{"formula": "elementary step SiHCl3* → SiHCl2* + Cl* on Mo3Si(110) (Si termination) with N(CH3)2 pre-adsorbed at 3.7 per nm²", "case": "periodic surface cell of 1.35 square nanometres", "xc": "harmonic transition-state theory on RPBE//rev-vdW-DF2", "remark": "the layer rearranges into a higher form than its reference, and a lower one may exist; the barrier may be too high, as the path starts above the reactants' lowest state; the search may have missed a lower arrangement of the layer; a lower path may have been missed; DFT didn't follow the whole path", "log10 of the reverse rate constant in s⁻¹ at 300 °C, per site at unit coverages": -2.4}
{"formula": "splitting of surface-bound HCl into adsorbed chlorine and hydrogen atoms on Al-terminated NiAl(100)", "xc": "harmonic transition-state theory on r²SCAN+rVV10//rev-vdW-DF2", "remark": "the same calculation in rev-vdW-DF2 missed its lab check on barriers; probably too high; no saddle, as the path falls straight to the products; a reactant or product has no intact minimum", "log10 of the reverse rate constant in s⁻¹ at 300 °C, per site at unit coverages": -5.1}
{"formula": "reaction Ni(iPr-amd)2* + H* → Ni(iPr-amd)* + HiPr-amd* on Ni/Si-terminated NiSi(010) (axes b < a < c)", "case": "HiPr-amd: N,N'-diisopropylacetamidine, iPr-amd: N,N'-diisopropylacetamidinate", "xc": "harmonic transition-state theory on rev-vdW-DF2", "remark": "this method missed its lab check on barriers; the barrier may be far too high, as the path may not begin at the reactant's lowest pose; only an estimate, as no saddle converged", "log10 of the reverse rate constant in s⁻¹ at 300 °C, per site at unit coverages": -17.0}
{"formula": "cleavage of SiH4* into SiH3* and H* on CoSi(100) with Co/Si termination and 1.9 preadsorbed EtCp per nm²", "case": "periodic surface cell of 1.56 square nanometres", "xc": "harmonic transition-state theory on rev-vdW-DF2", "remark": "this method missed its lab check on clean surfaces' barriers; the saddle has no imaginary mode on a rigid slab; the saddle is mainly another motion than the bond's breaking", "log10 of the reverse rate constant in s⁻¹ at 300 °C, per site at unit coverages": 9.0, "decadic logarithm of the reactive sticking coefficient at 300 °C in the absence of blocking by the layer": 0.0}
{"formula": "cleavage of Si3H8* into SiH3SiH2SiH2* + H* on a CoSi2(111) slab terminated by Si and pre-covered by 0.7 iPr-dad per nm²", "case": "1.49 nm² cell, iPr-dad: 1,4-diisopropyl-1,4-diazabutadiene", "xc": "harmonic transition-state theory on r²SCAN+rVV10//rev-vdW-DF2", "remark": "the same calculation in rev-vdW-DF2 missed its lab check on clean surfaces' barriers; an adsorbed state may be short-lived", "log10 of the reverse rate constant in s⁻¹ at 300 °C, per site at unit coverages": -1.3}
{"formula": "reaction Pt(CH3)2(cod)* + O* → Pt(CH2)(CH3)(cod)* + OH* on Pt(111)", "case": "cod: 1,5-cyclooctadiene", "xc": "harmonic transition-state theory on r²SCAN+rVV10//rev-vdW-DF2", "remark": "the same calculation in rev-vdW-DF2 missed its lab check on barriers; an adsorbate's ring lies on the surface, and has nearly left its metal; a lower path, on which other bonds change too, may exist; a much lower path may exist", "log10 of the reverse rate constant in s⁻¹ at 300 °C, per site at unit coverages": -2.9}
{"formula": "reaction Ru(CO)2* → Ru(CO)* + CO* on Ru/Si-terminated CsCl-type RuSi(110) precovered with 8.2 SiCl per nm²", "case": "periodic surface cell of 0.97 square nanometres", "xc": "harmonic transition-state theory on RPBE//rev-vdW-DF2", "remark": "the layer rearranges into a higher form than its reference, and a lower one may exist; the layer rearranges into a lower form than its reference; the layer has a lower arrangement that the search missed; the barrier may be too high, as the path starts above the reactants' lowest state; the surface itself rearranges; the search may have missed a lower arrangement of the layer; the layer is metastable; no saddle was found on the path", "log10 of the reverse rate constant in s⁻¹ at 300 °C, per site at unit coverages": -17.5}
{"formula": "reaction Ru(PhEt)(chd)* + O* → Ru(cyclo[C(CH2CH2)CHCHCHCHCH])(chd)* + OH* on Ru(10-15)", "case": "PhEt: ethylbenzene, chd: 1,3-cyclohexadiene", "xc": "harmonic transition-state theory on RPBE//rev-vdW-DF2", "remark": "a bond is so stretched that an adsorbate may be little more than its pieces", "log10 of the reverse rate constant in s⁻¹ at 300 °C, per site at unit coverages": -2.1}